First-principles data

At the GGA-PBEsol level, H on an interstitial site at the 1/2⟨111⟩ dislocation of screw character in W in Im-3m, #229 (slip vector 1/2⟨111⟩, line sense along ⟨111⟩, one defect per 8.2 Å of dislocation length) shows a H nearest-neighbour distance in bulk of 1.83 Å and a net charge on the hydrogen atom from Löwdin population analysis, in the bulk of -0.12 e.